TASK predicts that BTe (Fmm2, #42) (+3.38% shear strain between [010] and [100]) (remark: doubtful) has a hole effective mass (harmonic mean over directions) of 0.261 m0.

GGA-PBEsol gives BaZnO2 (P3_121, #152) (+2% uniaxial strain along [0001], other dimensions held) a hole effective mass (harmonic mean over directions) of 2.123 m0, an energy relative to the unstrained structure of 2.330 meV/atom and a uniaxial stress σ (positive in tension) of 2.491 GPa.

r²SCAN predicts that In2Al5As4P3 (R3m, #160) has a hole effective mass (harmonic mean over directions) of 0.309 m0.

r²SCAN+D3(BJ) predicts that POF (P2_1, #4) (+2.4% uniaxial strain along [001]) (remark: doubtful) has a hole effective mass (harmonic mean over directions) of 1.101 m0.

LAK predicts that In3ScO6 (R-3) has a hole effective mass (harmonic mean over directions) of 2.215 m0.

r²SCAN predicts that Mg4ZnSeTe4 (Cm, #8) (+2.25% biaxial strain in the (001) plane, other dimensions held) (remark: doubtful) has a hole effective mass (harmonic mean over directions) of 0.454 m0.

GGA-PBEsol predicts that KCaSbBr2Cl4 (C2, #5) (remark: doubtful) has a hole effective mass (harmonic mean over directions) of 2.601 m0.

EV93 predicts that Sr3Sc2O6 (I4/mmm, #139) (+2.25% shear strain between [100] and [001]) has a hole effective mass (harmonic mean over directions) of 1.364 m0.

r²SCAN gives C10H8BrN3O2 (P2_1/m, #11) (remark: doubtful: the k-points may have missed a band edge, or a crossing of bands) a hole effective mass (harmonic mean over directions) of 4.803 m0.

LDA predicts that Mg2In2Se3Te2 (P-3m1) has a hole effective mass (harmonic mean over directions) of 0.262 m0.

r²SCAN+rVV10 predicts that scheelite-type SrMoO4 (I4_1/a, #88) (remark: doubtful) has a hole effective mass (harmonic mean over directions) of 2.460 m0.

LDA predicts that GaBN2 (P-4m2, #115) (+2% uniaxial strain along [110], other dimensions held) (remark: doubtful: the result may have an error that comes from the set-up or the analysis) has a hole effective mass (harmonic mean over directions) of 0.557 m0.

WC predicts that stishovite (SiO2) (P4_2/mnm, #136) has a hole effective mass (harmonic mean over directions) of 1.191 m0.

r²SCAN gives Pb3CdSeTe3 (Cm, #8) a hole effective mass (harmonic mean over directions) of 0.272 m0.

rVV10 gives CO2-III (at 8 GPa) a hole effective mass (harmonic mean over directions) of 1.954 m0.

LDA predicts that In3Al2P5 (R3m, #160) (-2% biaxial strain in the (11-20) plane) has a hole effective mass (harmonic mean over directions) of 0.239 m0.

PBEsol+SOC predicts that PbAgTeF (P4/nmm, #129) (remark: doubtful) has a hole effective mass (harmonic mean over directions) of 0.748 m0.

r²SCAN predicts that MgHg2Zn3Te6 (Pmm2, #25) has a hole effective mass (harmonic mean over directions) of 0.214 m0.

TM gives SnPtO4 (I4_1md, #109) a hole effective mass (harmonic mean over directions) of 2.087 m0.

r²SCAN gives Bi3SbV4O16 (P2) (-1.6% biaxial strain in the (100) plane) (remark: doubtful) a hole effective mass (harmonic mean over directions) of 1.538 m0.

r²SCAN predicts that CdHg3Zn4Se8 (P3m1, #156) (remark: doubtful: the gap is so narrow that the bands may be inverted) has a hole effective mass (harmonic mean over directions) of 0.132 m0.

rev-vdW-DF2 gives CuInCl4 (C2/m, #12) (remark: doubtful) a hole effective mass (harmonic mean over directions) of 3.192 m0.

GGA-PBEsol gives Y2SiCrO8 (I-4, #82) (remark: doubtful) a hole effective mass (harmonic mean over directions) of 3.772 m0.

LAK predicts that Sr3Al2O6 (I4/mmm, #139) (-2.4% biaxial strain in the (100) plane) has a hole effective mass (harmonic mean over directions) of 1.113 m0.

LAK gives HfGeO4 (Cm, #8) (remark: doubtful) a hole effective mass (harmonic mean over directions) of 7.386 m0.

LDA gives C4H5N3O5 (P-1) (at 2 GPa) (remark: doubtful) a hole effective mass (harmonic mean over directions) of 3.056 m0.

mBJ predicts that C2F6Hg2O6S2 (P-1, #2) (remark: doubtful) has a hole effective mass (harmonic mean over directions) of 5.804 m0.

optB88-vdW predicts that SiCl3 (R-3) (remark: doubtful) has a hole effective mass (harmonic mean over directions) of 2.347 m0.

GGA-PBEsol predicts that IrSbTe (P2_13, #198) (+2% biaxial strain in the (111) plane) has a hole effective mass (harmonic mean over directions) of 0.273 m0 and a mean in-plane normal stress in the tension-positive convention of 4.661 GPa.

HSE12 gives C2H6Zn (P2_1/c, #14) (remark: doubtful) a hole effective mass (harmonic mean over directions) of 2.733 m0.

GGA-PBEsol gives K4HgP2 (R-3m, #166) (+1% biaxial strain in the (11-20) plane) (remark: doubtful) a hole effective mass (harmonic mean over directions) of 2.264 m0.

GGA-PBEsol predicts that Mg3Cd3S4Se2 (P3m1) (-3% biaxial strain in the (0001) plane) has a hole effective mass (harmonic mean over directions) of 0.434 m0, an energy relative to the unstrained structure of 13.09 meV/atom and a mean in-plane normal stress in the tension-positive convention of -2.769 GPa.